We ran DFT (r2SCAN) on the (001) surface of Ga(SO4)F (P-1) (ending in half a plane of Ga over O) and found that its occupied surface-state energy relative to the VBM is 0.64 eV and its isotropic part of the surface stress tensor (positive for tension) is -0.6 N/m.
We ran DFT (r2SCAN) on the (100) facet of ferroelectric KDP (monopotassium phosphate) (top layer O, then HO) and found that its occupied surface-state energy relative to the VBM is 0.44 eV, its energy of the lowest unoccupied surface state below the CBM is 0.25 eV and its isotropic part of the surface stress tensor (positive for tension) is 0.2 N/m.
When the (110) facet of δ-germanium disulphide (top layer half a layer of S, then GeS) is calculated with r²SCAN+rVV10, the occupied surface-state energy relative to the VBM is 0.71 eV, the energy of the lowest unoccupied surface state below the CBM is 0.58 eV and the isotropic part of the surface stress tensor (positive for tension) is 0.1 N/m.
We ran r²SCAN+rVV10 on the (101) facet of BiInS₃ (P2₁/m) (top layer S, then S and In) and found that its occupied surface-state energy relative to the VBM is 0.17 eV and its isotropic part of the surface stress tensor (positive for tension) is -0.4 N/m.
When the (010) facet of indium orthotantalate (Pnc2) (top layer O, then O) is calculated with DFT (r2SCAN), the occupied surface-state energy relative to the VBM is 0.68 eV, the energy of the lowest unoccupied surface state below the CBM is 0.76 eV and the isotropic part of the surface stress tensor (positive for tension) is 1.4 N/m.
When the (013) facet of kukharenkoite-(La) (Ba₂C₃FLaO₉) (top layer F, then 4 O) is calculated with DFT (r2SCAN), the occupied surface-state energy relative to the VBM is 0.22 eV, the energy of the lowest unoccupied surface state below the CBM is 0.64 eV and the isotropic part of the surface stress tensor (positive for tension) is 0.7 N/m.
When the (001) surface of MgH2Se2O8 (P21/c) (ending in O over H, O (out of SeO), Se (out of SeO), O and O) is calculated with DFT (r2SCAN), the occupied surface-state energy relative to the VBM is 0.61 eV and the isotropic part of the surface stress tensor (positive for tension) is 0.1 N/m.
When the (213̄0) facet of strontium nickelate (P6₃mc) (top layer O, then O, Sr and O) is calculated with r²SCAN+U, the occupied surface-state energy relative to the VBM is 0.66 eV, the energy of the lowest unoccupied surface state below the CBM is 0.16 eV and the isotropic part of the surface stress tensor (positive for tension) is -0.4 N/m.
When the (100) facet of tetragonal beta-bismuth trioxide (top layer O, then Bi and O) is calculated with DFT (r2SCAN), the occupied surface-state energy relative to the VBM is 0.17 eV and the isotropic part of the surface stress tensor (positive for tension) is 0.0 N/m.
When the (110) facet of nickel(II) pyrovanadate (C2/m) (top layer O, then O and Ni) is calculated with r²SCAN+U, the occupied surface-state energy relative to the VBM is 0.13 eV and the isotropic part of the surface stress tensor (positive for tension) is 2.5 N/m.
When the (010) facet of barium manganese tetrafluoride (Cmc2₁) (top layer F, then F and Ba) is calculated with r²SCAN+U, the occupied surface-state energy relative to the VBM is 0.23 eV and the isotropic part of the surface stress tensor (positive for tension) is -0.2 N/m.
We ran DFT (r2SCAN) on the (102) facet of ZrCuSiAs-type AsLaOZn (top layer ZnO, then As) and found that its occupied surface-state energy relative to the VBM is 0.19 eV and its isotropic part of the surface stress tensor (positive for tension) is 1.3 N/m.
We ran r²SCAN+U on the (001) facet of AlF₅Mn (Cmcm) (top layer half a layer of AlF, then 2 F) and found that its occupied surface-state energy relative to the VBM is 0.11 eV and its isotropic part of the surface stress tensor (positive for tension) is 1.0 N/m.
When the (010) facet of LaNaNiO₆W (P2₁/m) (top layer half a layer of O, then NaLaNiWO₂) is calculated with r²SCAN+U, the occupied surface-state energy relative to the VBM is 0.17 eV, the energy of the lowest unoccupied surface state below the CBM is 0.71 eV and the isotropic part of the surface stress tensor (positive for tension) is 0.1 N/m.
When the (001) facet of In₅S₁₂Y₃ (P2₁/m) (top layer S, then InS) is calculated with DFT (r2SCAN), the occupied surface-state energy relative to the VBM is 0.40 eV and the isotropic part of the surface stress tensor (positive for tension) is -0.3 N/m.
We ran DFT (r2SCAN) on the (110) surface of Al2Ge2O7 (C2/c) (ending in half a plane of Ge2O2 over O) and found that its occupied surface-state energy relative to the VBM is 0.13 eV, its energy of the lowest unoccupied surface state below the CBM is 0.36 eV and its isotropic part of the surface stress tensor (positive for tension) is 1.5 N/m.